Calculated properties

We ran PBE on the (110) surface of CsCl-type LaZn (space group Pm-3m) (10.6 Å film) and found that its average nearest-neighbor distance is 3.164 Å, its extent of the slab's atomic coordinates along the surface normal is 8.023 Å and its shortest interatomic distance is 3.123 Å.